Computed values

pyrochlore Ge2O7Y2, -1.2% strain applied along the [111] axis by LAK → conduction-band effective mass 0.35 m_0
InAl3P2Sb2 in Pm by r2SCAN+D3(BJ) (remark: doubtful) → conduction-band effective mass 0.24 m_0
F2HP in P212121, biaxially strained by -2% in the (001) plane by r2SCAN+D3(BJ) (remark: doubtful) → conduction-band effective mass 0.72 m_0
CuPt-ordered InGaP2 in R3m by r2SCAN meta-GGA → conduction-band effective mass 0.11 m_0; vs lab value: InGaP2 (partially ordered, R3m): electron mass 0.08 m_e (film, from linear shift of interface free-electron to acceptor line in GaAs/InGaP2 heterostructure, magneto-photoluminescence)
O6Sr2TiZr in I4/m, biaxially strained by -3% in the (110) plane by DFT (PBE) (remark: doubtful) → conduction-band effective mass 0.80 m_0
HfO8Ti3 in Cm, biaxially strained by -1.5% in the (100) plane by DFT (PBE) (remark: doubtful) → conduction-band effective mass 2.26 m_0
C5Si4Sn in R3m, biaxially strained by +2.4% in the (11-20) plane by GFN1-xTB (tight binding) (remark: doubtful) → conduction-band effective mass 0.68 m_0
CaZnO2 in P-4m2 by DFT (PBEsol) → conduction-band effective mass 0.27 m_0
Cd6STe6Zn in Cm by DFT (PBE) → conduction-band effective mass 0.07 m_0
AlCl3, two-dimensional crystal by r2SCAN meta-GGA (remark: doubtful) → conduction-band effective mass 1.36 m_0
BaClF in P4/nmm, biaxially strained by -1% in the (100) plane by DFT (PBEsol) → conduction-band effective mass 0.54 m_0
Ruddlesden–Popper Li2Nb2O7Sr in I4/mmm by vdW-DF-C09 → conduction-band effective mass 0.40 m_0
MgO3Ti in P4mm, under 10 GPa pressure by DFT-LDA (remark: doubtful) → conduction-band effective mass 0.73 m_0
Li2HfMoO6 in R-3 by PBE+U → conduction-band effective mass 0.66 m_0
cubic BaTiO3 in Pm-3m, +2.4% biaxial strain in the (001) plane by SCAN → conduction-band effective mass 0.67 m_0; vs lab value: unstrained BaTiO3 (phase not stated): electron mass 10 m_e (smallest effective mass, slightly oxygen-deficient)
SSeTe2W2 in P3m1 by DFT-LDA → conduction-band effective mass 0.51 m_0